First-principles data

amorphous HfO2 with 6.7 OH per nm², reaction [C5H9O2]* + HfCl4 → Cl* + [C5H9O2]HfCl3* at a full inhibitor layer of pivalic acid (bound by tBuCOOH + OH* → C5H9O2* + H2O; 3.3 per nm²), less one molecule per cell,, 1.19 nm² cell
functional: r2SCAN+rVV10
remark: not checked against measurements; in the adsorbed product the ligand only bridges to the surface; one patch of a glass that a learned potential made
energy change of reaction from isolated reactants to adsorbed products: -2.36 eV